We ran PET-MAD-S 1.6 (machine-learned potential) on ScNbC2 (space group P63/mmc) and found that its E_f is -0.67 eV per atom.
We ran r2SCAN on ordered LaTe0.5Se0.25S1.25 (space group P1) and found that its E_f is -1.96 eV per atom.
When In4Ga2SbP5 (space group C2) is calculated with HSE06 (remark: doubtful: it includes the strain energy of another functional's geometry), the E_f is -0.32 eV per atom.
When Sc4RuPd3 (space group P4/mmm) is calculated with PBEsol, the E_f is -0.84 eV per atom.
When ZrICl (space group C2/m) is calculated with MACE-MPA-0+D3(BJ) (machine-learned potential), the E_f is -1.51 eV per atom.
We ran r²SCAN+SOC on Y3AsS2 (space group P-3m1) (remark: doubtful: it includes the strain energy of another functional's geometry) and found that its E_f is -2.17 eV per atom.
When Ti2Mo2AlC3 (space group P3m1) is calculated with vdW-DF2 (remark: doubtful: it includes the strain energy of another functional's geometry), the E_f is -0.47 eV per atom.
When HfNbAg2Ge4 (space group Imma) is calculated with HSE06 (remark: doubtful: it includes the strain energy of another functional's geometry), the E_f is -0.25 eV per atom.
We ran HSE06 on Ti6WIr5 (space group Cmmm) (remark: doubtful: it includes the strain energy of another functional's geometry) and found that its E_f is -0.89 eV per atom.
We ran r2SCAN on CuInSe2 (space group I-42m) and found that its E_f is -0.48 eV per atom. In experiments on CuInSe2 (I-42d), the formation enthalpy is -200 kJ/mol.
We ran MS-PBEl on Ti2BiSb (space group P21) (remark: doubtful: it includes the strain energy of another functional's geometry) and found that its E_f is -0.38 eV per atom.
When La2Ti2O7 (space group C2/m) is calculated with vdW-DF-cx (remark: doubtful: it includes the strain energy of another functional's geometry), the E_f is -3.49 eV per atom.
We ran SevenNet-l3i5 (machine-learned potential) on Ta5Au (space group Cmmm) and found that its E_f is 0.01 eV per atom.
When Y6LaSbO12 (space group R-3) is calculated with SevenNet-0 (machine-learned potential), the E_f is -3.19 eV per atom.
When Na2Li4W3O12 (space group P-1) is calculated with PBEsol, the E_f is -2.23 eV per atom.
When FeCoNi6B4 (space group Amm2) is calculated with PET-OMat-S (machine-learned potential), the E_f is -0.25 eV per atom.
When Ni10Al2SeS3 (space group Amm2) is calculated with LDA (remark: doubtful: it includes the strain energy of another functional's geometry), the E_f is -0.53 eV per atom.
We ran r2SCAN on V4MnMo3 (space group Im-3m) and found that its E_f is -0.09 eV per atom.
We ran LDA on RhZnSb (space group F-43m) (remark: doubtful: it includes the strain energy of another functional's geometry) and found that its E_f is -0.29 eV per atom.
We ran LDA on Ba2BiNbO6 (space group C2/m) (remark: doubtful: it includes the strain energy of another functional's geometry) and found that its E_f is -2.92 eV per atom.
We ran LDA on TiVSn2S8 (space group P2/m) (remark: doubtful: it includes the strain energy of another functional's geometry) and found that its E_f is -0.79 eV per atom.
We ran PBEsol on AgCu2Al (space group Pmmn) and found that its E_f is -0.12 eV per atom.
We ran r2SCAN on Zr2PS2 (space group R-3m) (remark: doubtful: it includes the strain energy of another functional's geometry) and found that its E_f is -1.69 eV per atom.
We ran r²SCAN+D4 on SrAg3Ga2 (space group C2/m) (remark: doubtful: it includes the strain energy of another functional's geometry) and found that its E_f is -0.22 eV per atom.
When ordered BeSnP0.5As1.5 (space group C2) is calculated with MACE-MPA-0 (machine-learned potential), the E_f is -0.20 eV per atom.
We ran LDA on Ca4AlSn3 (space group I4/mcm) (remark: doubtful: it includes the strain energy of another functional's geometry) and found that its E_f is -0.63 eV per atom.
When CuAl2AsSe2 (space group I-4m2) is calculated with PBEsol, the E_f is -0.53 eV per atom.
When BeMgGe2N4 (space group Ama2) is calculated with r2SCAN (remark: doubtful: two programs disagree under PBEsol), the E_f is -0.65 eV per atom.
When a sheet of BiSb2Te4 (space group R-3m) (1 ML) is calculated with r²SCAN+D3(BJ), the E_f is -0.04 eV per atom.
We ran PBEsol on ordered PtTe1.5Se0.5 (space group Pmc21) and found that its E_f is -0.36 eV per atom.
When KInBr3 (space group R3) is calculated with PBEsol, the E_f is -1.29 eV per atom.
We ran PBEsol on Ag2RhBr6 (space group P-31m) (remark: doubtful: it includes the strain energy of another functional's geometry) and found that its E_f is -0.48 eV per atom.